## Ca3VCAs2 [P-6m2]
DFT (LDA) results
total magnetic moment per atom: 0.29 μB/atom

## Mg5CuO6 [Cmmm]
BLYP results
total magnetic moment per atom: 0.00 μB/atom

## NiCu [P-6m2]
DFT-PBEsol results
total magnetic moment per atom: 0.08 μB/atom

## Fe3Co2 [C2/m], biaxial ε∥ = -1%, (010) plane
DFT-PBE results
total magnetic moment per atom: 2.26 μB/atom